compound & theory & remark & formation energy (reference species: CH$_4$(g), H$_2$(g)) [eV] \\
\hline
CH$_2$CHCHC adsorbed on the Ru (0001) facet & rev-vdW-DF2 & this method missed its lab check & 2.86 \\